DFT results

| Formula | Functional | Shortest interatomic distance across the interface [Å] | Interfacial dipole energy [eV] |
|---|---|---|---|
| D03 LaMg3 (100)/monoclinic Y2MoO6 (100) interface | r2SCAN+rVV10 | 1.95 | -0.84 |
| I41/amd YSi2(103) on Pnma Sr2Si(010) | r2SCAN+rVV10 | 2.35 | 2.02 |